Calculated properties

According to PBEsol ΔSCF on HSE06 geometries, a Zn atom (bonded to 3 O at 1.90 to 1.98 Å and 1 F at 1.99 Å; bonded to the added F; 1.4 Å into the amorphous In3GaZn2O8 from the interface) at an O vacancy with added F (charge +1; 0.6 Å into the amorphous In3GaZn2O8 from the interface) in a stack of amorphous HfO<sub>2</sub> on an amorphous In<sub>3</sub>GaZn<sub>2</sub>O<sub>8</sub> substrate (remark: atoms' shifts narrowly missed their lab check; one small model of the interface; includes a wider rearrangement of the stack) has a Zn 2p binding energy shift with respect to the same atom without the defect of 0.62 eV, a Zn 2p core-level shift in the initial-state approximation, with respect to the same atom in the absence of the defect of 0.51 eV and a Zn 2p ΔBE, final-state part (with defect minus without, same atom) of 0.11 eV.
According to PBEsol ΔSCF on r2SCAN+rVV10 geometries, a Br atom (in HBr; bonded to H; accepting an H bond from O) of reacted HBr (split into Br (with no bond to the surface) and H (on O)) on OH/H-terminated Si(100)-(2×1) (one of each per dimer, all OH on the same side of the dimer row) (adsorbate coverage of 0.85 per nm²) (remark: its lab check passed, but had no case like this; other products may be lower) has a Br 3d5/2 core-electron binding energy (CEBE) from the adsorbate-free substrate's vacuum level on a scale anchored to one measured line of 72.87 eV.
At the scalar-relativistic CCSD(T) level, a single gas-phase pair of neutral Mg and Cs atoms (lowest potential curve found, separated-atom asymptote set to zero) (remark: not checked against measurements) shows an interaction energy at a separation of 0.5 Å of 1248.3 eV, an interaction energy at a separation of 0.6 Å of 745.7 eV, an interaction energy at a separation of 0.7 Å of 460.6 eV, an interaction energy at a separation of 0.8 Å of 287.5 eV, an interaction energy at a separation of 0.9 Å of 185.9 eV and an interaction energy at a separation of 1 Å of 125.9 eV.
At the r²SCAN level, the interface of fcc Ag(111) with overlying hcp Ru(0001) (lower crystal first, 12:13 ratio of surface cells, max. strain 1.6%, 16° between close-packed directions of adjacent crystals) (remark: this method missed its lab check; an idealized interface) shows a work of adhesion between bottom Ag and top Ru of 2.43 J/m².
At the optB88-vdW//rev-vdW-DF2 level, CH<sub>3</sub>NC* on Mo(321) (remark: the same calculation in rev-vdW-DF2 missed its lab check) shows a formation energy taking CH<sub>4</sub>(g), NH<sub>3</sub>(g) and H<sub>2</sub>(g) as reference states of 1.09 eV.
At the scalar-relativistic r2SCAN level, a single gas-phase pair of neutral H and Xe atoms (state: lowest found, ratio: interaction energy / unscreened nuclear repulsion energy) (remark: not checked against measurements) shows a screening function Φ(R = 1.2 Å) of 0.0111, a screening function Φ(R = 1.3 Å) of 0.00837, a screening function Φ(R = 1.4 Å) of 0.00637, a screening function Φ(R = 1.5 Å) of 0.00488, a screening function Φ(R = 1.6 Å) of 0.00375 and a screening function Φ(R = 1.8 Å) of 0.00219.
According to r2SCAN+rVV10, the reaction Si-CH3 + H2O → Si-OH + CH4 of one molecule with one Si-CH3 bond in organosilicate glass (SiCOH) with CH3/Si = 1/3 (Si<sub>30</sub>C<sub>10</sub>O<sub>55</sub>H<sub>30</sub> model) (initial state with the molecule beside one typical 1.83 Å bond, which joins the target Si (neighbors: 3 O, 1 C) to the leaving C (neighbors: 3 H, 1 Si, angles to this bond 110°, 111° and 111°)) (remark: the glass is a bond-switching model) has an interatomic distance from the attacked Si center to the leaving-group C of 1.83 angstrom, an interatomic distance from the attacked Si center to the O of the reacting molecule of 4.33 angstrom, a distance between the attacking molecule's oxygen and the transferring hydrogen of 0.97 angstrom and a r(leaving C···transferred H) of 4.48 angstrom.
According to PBE0-D3(BJ)/SMD//B3LYP-D4 with no outer waters, the aqueous conversion of [RuF(OH)3(H2O)2] (octahedral, triplet) to [RuF(OH)3(H2O)] (trigonal bipyramidal, singlet) (water in the balanced reaction taken as liquid) (remark: not checked against measurements) has a standard Gibbs energy difference (products − reactants) at 25 °C of 7.0 kJ mol⁻¹.
At the RPBE-D3//r2SCAN+rVV10 level, (2,4-dimethylpentadienyl)(ethylcyclopentadienyl)ruthenium adsorbed on diamond(100)-(2×1), with one H on each dimer atom (coverage 0.99 per nm², intact) (remark: not checked against measurements) shows an adsorption energy E<sub>ads</sub> (negative = exothermic) of -0.70 eV.
According to r2SCAN ΔSCF on r2SCAN+rVV10 geometries, an F atom (bonded to Si, and to Ru of the surface) of intact adsorbed SiMe3F on bare Ru(0001) (coverage 0.99 per nm²) (remark: not checked against measurements; at best metastable, as a reacted form is lower) has a core-level F 1s binding-energy shift (relative to F bonded to Si in gaseous SiMe3F, after adding the adsorbate-free surface's work function) of -0.81 eV, an initial-state part of the F 1s shift (relative to F bonded to Si in gaseous SiMe3F, after adding the adsorbate-free surface's work function) of 1.86 eV and a final-state (screening) part of the F 1s shift (relative to F bonded to Si in gaseous SiMe3F, after adding the adsorbate-free surface's work function) of -2.67 eV.
According to PBEsol ΔSCF on r2SCAN+rVV10 geometries, a Hf atom (in C7H14HfN3; bonded to 3 N and 5 C, and to N of the surface) of the adsorbed product of the step N-Hf(C5H5)(NMe2)2* + N2H4 → N-Hf(C5H5)(NMe2)(NHNH2)* + HNMe2 (earlier: HfCp(NMe2)3 binds at N-H and loses NMe2 as HNMe2) on β-Si3N4(0001) with 6.0 NH2 and 6.0 NH per nm² (coverage 0.67 per nm²) (remark: its lab check passed, but had no case like this; its calibration, in a metal, may not carry over; the product may have lower forms; less sure for a transition metal in a compound) has a Hf 4f7/2 core-electron binding energy (CEBE) from the adsorbate-free substrate's vacuum level on a scale anchored to one measured line of 19.36 eV.
At the rev-vdW-DF2 level, AlI on the Al/Co-terminated (110) surface of CoAl (remark: this method missed its lab check on binding energies) shows a ΔG of adsorption at 200 °C and a pressure of 10 Pa, harmonic adsorbate model of -1.83 eV, a ΔG of adsorption at 300 °C and a pressure of 10 Pa, harmonic adsorbate model of -1.58 eV and a ΔG of adsorption at 400 °C and a pressure of 10 Pa, harmonic adsorbate model of -1.34 eV.
According to rev-vdW-DF2, outward diffusive transport of C at the mixed Co–Si termination of CoSi<sub>2</sub>(110) (1.2 C/nm², most stable site at 2.15–4.3 Å depth → most stable site at depth ≤ 2.15 Å) (remark: not checked against measurements; metastable, as a structure with a displaced host atom lies lower; a lower route may have been missed; a lower minimum on the inner side makes the barrier from there higher) has an energy barrier for the entire pathway, neglecting zero-point vibrational energy of 0.53 eV, a ZPE correction to the activation energy of -0.05 eV and a pre-exp. factor (300 °C) of 8.9e+12 s⁻¹.
At the CCSD(T)//ωB97X-D3(BJ) level, the gas-phase dissociative electron attachment e⁻ + GeH(NH2)3 → GeH(NH2)2⁻ + NH2 (remark: not checked against measurements) shows a thermochemical onset at 0 K of 2.33 eV.
According to LAK on r2SCAN geometries, an In atom (bonded to 6 O; 2.71 Å from the defect) at interstitial H (charge -1; as a hydroxyl; nearest metals Ga at 2.2 Å, Zn at 2.4 Å, In at 2.7 Å, Ga at 2.8 Å and Zn at 2.9 Å) in low-density amorphous structure of InGaZnO<sub>4</sub> at 5.53 grams per cubic centimetre (remark: such values missed their lab check, which had only other elements; a learned potential made the glass; metals trap two of the electrons, and in HSE06 such forms are almost never as stable as charge +1; includes a lasting rearrangement of the glass) has a C_Q (e²qQ/h) of ¹¹⁵In of -202 MHz.
According to harmonic transition-state theory on r2SCAN+rVV10//rev-vdW-DF2, the elementary step NbBr<sub>2</sub>(ads) + H(ads) → NbBr(ads) + HBr(ads) on the Si-terminated (10-12) surface of NbSi<sub>2</sub> (remark: the same calculation in rev-vdW-DF2 missed its lab check on barriers; the surface itself rearranges) has a log₁₀(k<sub>1</sub>/s⁻¹), forward step, per site with θ = 1 for each adsorbed reactant, T = 200 °C of -5.4, a log₁₀(k<sub>1</sub>/s⁻¹), forward step, per site with θ = 1 for each adsorbed reactant, T = 300 °C of -1.9 and a log₁₀(k<sub>1</sub>/s⁻¹), forward step, per site with θ = 1 for each adsorbed reactant, T = 400 °C of 0.5.
At the ωB97M-V//ωB97X-D3(BJ) level, H atom loss from gaseous SiH<sub>2</sub>(CO) to form SiH(CO) (remark: not checked against measurements) shows an energy required to break the bond at T = 0 K of 2.97 eV.
According to r²SCAN, an O atom (of a hydroxyl; neighbours Zn at 1.98 Å (which has 5 O), Ga at 2.11 Å (5 O), Ga at 2.18 Å (5 O); H at 0.969 Å; 0.97 Å from the defect) at interstitial H (charge +1; as a hydroxyl; nearest metals Ga at 2.4 Å, Zn at 2.4 Å, Ga at 2.6 Å, Ga at 3.1 Å and Ga at 3.2 Å) in amorphous Ga-Zn oxide (Ga:Zn = 5:1) (remark: not checked against measurements; a learned potential made the glass; without the cell's charged background, about 0.2 eV higher per unit of positive charge; with the core hole its sign may differ) has an initial-state O 1s core-level shift (CLS) from the mean O binding energy in the defect-free film of 0.92 eV and an initial-state O 1s core-level binding energy shift relative to the same atom in the defect-free structure of 1.86 eV.
At the GGA-PBEsol level, the band of the bend of OH bonded to three Zn (mixed with the bend of OH bonded to Mo and Zn; the lower in wavenumber of 2 such; one mode per cell) at the reacting site after the step O-H* + MoO2Cl2 → O-MoO2Cl* + HCl on hydroxylated wurtzite ZnO(0001) (5.6 bridging OH/nm²) (1.1 nm² surface cell) (remark: not checked against measurements; the slab has an unscreened polarization field; the product may have lower forms; rough, from few k-points) shows a total in-plane IR intensity per cell (both components added) of 30 km/mol.
At the scalar-relativistic r2SCAN level, a single gas-phase pair of neutral Ta and Re atoms (spin treatment: unrestricted, state: lowest found) shows a ⟨S²⟩ at 0.45 Å of 0.00, a ⟨S²⟩ at 0.5 Å of 2.01, a ⟨S²⟩ at 0.6 Å of 2.00, a ⟨S²⟩ at 0.7 Å of 2.00, a ⟨S²⟩ at 0.8 Å of 0.94 and a ⟨S²⟩ at 0.9 Å of 0.71.
According to HSE, an interstitial Mn atom (Mn<sub>i</sub>) in monoclinic hafnium(IV) oxide (space group P2<sub>1</sub>/c) (using elemental reference phases for the atomic chemical potentials) (remark: a lower state may be missing; a hybrid suits this metal reservoir poorly; not checked against measurements) has a defect formation energy with E<sub>F</sub> halfway between the VBM and CBM of 0.99 eV, a most stable charge state with the Fermi level at midgap of 2 e, a defect formation energy ΔH<sub>D</sub>,q (q = +4, E<sub>F</sub> = E<sub>V</sub>) of -6.95 eV, a defect formation energy ΔH<sub>D</sub>,q (q = +3, E<sub>F</sub> = E<sub>V</sub>) of -6.83 eV, a defect formation energy ΔH<sub>D</sub>,q (q = +2, E<sub>F</sub> = E<sub>V</sub>) of -4.70 eV and a defect formation energy ΔH<sub>D</sub>,q (q = +1, E<sub>F</sub> = E<sub>V</sub>) of -0.66 eV.
According to optB86b-vdW on r2SCAN geometries, Co migration by the vacancy mechanism in Mo2C (space group Pbcn) (on Mo's site, paired with a vacancy of Mo, axes a < c < b) (remark: the same calculation in r2SCAN missed its lab check; a lower path may be missing) has an activation energy of diffusion at a fixed vacancy concentration of 2.14 eV.
According to rev-vdW-DF2, gaseous Ti(C8H14NO2)2(OiPr)2 (C8H14NO2 has SMILES CCN(CC)C(=O)C=C(C)[O-]) (from the crystal with space group P21/c, 4 formula units per primitive cell, hypothetical packing copied from the Zr analogue) has a total dipole moment of 8.46 D and a Ti-O bond length (avg.) of 1.974 angstrom.
According to rev-vdW-DF2, the reaction acac* → CH3C(CH)O* + CH3CO* on Al-terminated RuAl(100) (acac: acetylacetonate) (remark: not checked against measurements) has a reaction energy E<sub>rxn</sub>, non-interacting separate adsorbates of 0.44 eV.